DFT results

| Compound | Symmetry | Case | Theory | Calculated VBM–CBM gap [eV] |
|---|---|---|---|---|
| Bi₃SbTe₆ | Cm, monoclinic | 2D sheet, 1-layer | HSE06@PBE | 1.4 |
| PtNiSi₂ | Pmc2₁, orthorhombic | (010) face, thickness t = 17.3 Å | GGA-PBE | 0.0 |